compound; space group; case; theory; remark; result
Al2Sn2Se3S; Fmm2; -3% uniaxial deformation along [010]; HSE; -; volume per atom 25.6 Å3/atom
Mn2NiPt9; P-3m1; -; r²SCAN; without LO-TO splitting; ω_max(Γ) 213 1/cm